DFT results

Within DFT (r2SCAN), interstitial O near the interface of SiO<sub>2</sub> with the ±c faces of 4H-SiC (0.6 Å into the amorphous SiO2 from interface 2, the C face, (000-1), of 4H-SiC against SiO2, bonded to 1 C + 2 Si at charge +2, bonded to 2 Si at charge -2) (remark: one site in one model; the same calculation in HSE06 missed its lab check) is found to have an effective U for charge state 0 of 3.65 eV and an effective U for charge state -1 of -0.15 eV. Within DFT (r2SCAN), an Al vacancy near the heterointerface of Al<sub>0.25</sub>Ga<sub>0.75</sub>N grown pseudomorphically on GaN(0001) (4.2 Å into Al<sub>0.25</sub>Ga<sub>0.75</sub>N from interface 1, Ga-face (0001) GaN against Al<sub>0.25</sub>Ga<sub>0.75</sub>N, site bonded to 4 N) (remark: one site in one model; the defect moves or rebonds away from this site; the same calculation in HSE06 missed its lab check) is found to have an effective U for charge state +3 of 0.77 eV.